First-principles data

| formula | symmetry | method | computed band gap Eg [eV] |
|---|---|---|---|
| tetragonal ordered IrGa0.5Al0.5 | P4/mmm | HSE06 hybrid DFT | 0.00 |